Simulation summary

According to r²SCAN, MnIr4Al5 in P4/mmm has a sizes of spin moments (with spin-orbit coupling, Mn) of 3.03 μB. At the r²SCAN level, SrNi2P in R-3m shows a permittivity at 633 nm (ε1) of 0.37 and a permittivity at 633 nm (ε2) of 10.